CuAu-I Ga0.5Al0.5As, Si interstitial defect, ordered phase of the alloy; HSE; minimum Si–Ga interatomic distance in charge state +2 2.65 Å; minimum Si–As interatomic distance in charge state 0 2.38 Å
GaP, P-site Si; HSE; minimum Si–Ga interatomic distance in charge state 0 2.35 Å; Δr(Si) from the lattice site, q = 0 0.03 Å
GaAs, As-site Si; DD-RSH-CAM; minimum Si–Ga interatomic distance in charge state 0 2.38 Å; Δr(Si) from the lattice site, q = 0 0.01 Å